Simulation summary

At the r2SCAN+rVV10 level, Ag (111) grown on Nb$_{2}$AlC (0001) shows a work of separation W$_{sep}$ of 3.22 J/m2, a minimum interfacial distance of 2.70 Å and an interfacial contact potential of -0.425 eV.
According to r2SCAN+rVV10, AlInAs$_{2}$ (100) [zincblende (110)] grown on ZnAl$_{2}$S$_{4}$ (110) has a work of separation W$_{sep}$ of 0.656 J/m2, a minimum interfacial distance of 2.33 Å and an interface dipole potential of -0.0246 eV.
According to r2SCAN+rVV10, KMgH$_{3}$ (110) grown on TbNiSb (110) has a work of separation W$_{sep}$ of 1.48 J/m2, a minimum interfacial distance of 1.55 Å and an interface dipole potential of -0.543 eV.
According to r2SCAN+rVV10, P3121 Te(10-10) on R3m GeTe(11-20), fit 2 has a work of separation W$_{sep}$ of 0.313 J/m2, a minimum interfacial distance of 3.10 Å and an interface dipole potential of -0.122 eV.
At the r2SCAN+rVV10 level, Lu$_{2}$Ti$_{2}$O$_{7}$ (100) grown on TaON (100) shows a work of separation W$_{sep}$ of 1.54 J/m2, a minimum interfacial distance of 1.92 Å and an interface dipole potential of -0.473 eV.
According to r2SCAN+rVV10, SiGe (110) grown on KZnF$_{3}$ (100), coincidence cell 3 has a work of separation W$_{sep}$ of 0.819 J/m2, a minimum interfacial distance of 1.63 Å and an interface dipole potential of 0.179 eV.
At the r2SCAN+rVV10 level, Pca21 PtGeSe(010) on I-4 ZnGa2Te4(001), fit 3 shows a work of separation W$_{sep}$ of 0.856 J/m2, a minimum interfacial distance of 2.52 Å and an interface dipole potential of 0.556 eV.
According to r2SCAN+rVV10, AgAlO$_{2}$ (10$\bar{1}$0) grown on BeTe (110) has a work of separation W$_{sep}$ of 0.719 J/m2, a minimum interfacial distance of 1.60 Å and an interface dipole potential of -1.13 eV.
At the r2SCAN+rVV10 level, Fm-3m LiI(111) on P21/c CaTiSiO5(100) shows a work of separation W$_{sep}$ of 0.588 J/m2, a minimum interfacial distance of 1.83 Å and an interface dipole potential of -0.231 eV.
According to r2SCAN+rVV10, Cr$_{3}$Si (100) grown on Co$_{2}$Si (100) has a work of separation W$_{sep}$ of 5.20 J/m2, a minimum interfacial distance of 2.15 Å and an interfacial contact potential of 0.0829 eV.
According to r2SCAN+rVV10, ScNi$_{2}$ (100) grown on tetragonal HfO$_{2}$ (001) (remark: this method failed a lab check: work of separation) has a work of separation W$_{sep}$ of 2.32 J/m2.
According to r2SCAN+rVV10, Na (110) grown on VP (10$\bar{1}$0) has a work of separation W$_{sep}$ of 1.12 J/m2, a minimum interfacial distance of 2.71 Å and an interfacial contact potential of -2.00 eV.
At the r2SCAN+rVV10 level, GaSb (110) grown on Ba$_{2}$TiO$_{4}$ (10$\bar{1}$) shows a work of separation W$_{sep}$ of 0.892 J/m2, a minimum interfacial distance of 1.88 Å and an interface dipole potential of 2.06 eV.
At the r2SCAN+rVV10 level, BiOBr (001) grown on In$_{2}$S$_{3}$ (001) shows a work of separation W$_{sep}$ of 0.358 J/m2, a minimum interfacial distance of 3.06 Å and an interface dipole potential of -0.521 eV.
According to r2SCAN+rVV10, Sb(0001) on NaF(001) (rock salt structure) (remark: this method failed a lab check: a work of adhesion's change between two substrates) has a work of separation W$_{sep}$ of 0.180 J/m2, a work of adhesion (capped at twice the metal surface energy) of 0.178 J/m2 and an equilibrium contact angle of 114 °.
At the r2SCAN+rVV10 level, Fm-3m Pt(110) on Pbcn Mo2C(010), fit 4 shows a work of separation W$_{sep}$ of 4.89 J/m2, a minimum interfacial distance of 2.00 Å and an interfacial contact potential of 1.03 eV.
At the r2SCAN+rVV10 level, cubic C (100) grown on CsH (100) shows a work of separation W$_{sep}$ of 0.354 J/m2 and a minimum interfacial distance of 3.30 Å.
According to r2SCAN+rVV10, Nb$_{3}$Ge (110) grown on ferroelectric orthorhombic ZrO$_{2}$ (110), coincidence cell 2 (remark: this method failed a lab check: work of separation) has a work of separation W$_{sep}$ of 2.39 J/m2.
According to r2SCAN+rVV10, ErAs (100) grown on SrTl (100) has a work of separation W$_{sep}$ of 1.28 J/m2, a minimum interfacial distance of 3.04 Å and an interfacial contact potential of 1.37 eV.
According to r2SCAN+rVV10, Ti$_{5}$Si$_{4}$ (001) grown on Na$_{2}$S$_{5}$ (001) (remark: this method failed a lab check: work of separation) has a work of separation W$_{sep}$ of 2.52 J/m2.
At the r2SCAN+rVV10 level, cubic CdS (110) grown on PbBi$_{2}$S$_{4}$ (001) shows a work of separation W$_{sep}$ of 0.554 J/m2, a minimum interfacial distance of 2.52 Å and an interface dipole potential of 0.255 eV.
According to r2SCAN+rVV10, Fm-3m Cs2ZrCl6(110) on F-43m ZnS(110) has a work of separation W$_{sep}$ of 0.299 J/m2, a minimum interfacial distance of 2.56 Å and an interface dipole potential of -0.942 eV.
At the r2SCAN+rVV10 level, Sn (110) grown on CrSb (10$\bar{1}$1), coincidence cell 2 shows a work of separation W$_{sep}$ of 1.69 J/m2, a minimum interfacial distance of 2.75 Å and an interfacial contact potential of 0.866 eV.
According to r2SCAN+rVV10, ZrMo$_{2}$O$_{8}$ (001) grown on GaAs (110) has a work of separation W$_{sep}$ of 0.519 J/m2, a minimum interfacial distance of 1.99 Å and an interface dipole potential of 0.0560 eV.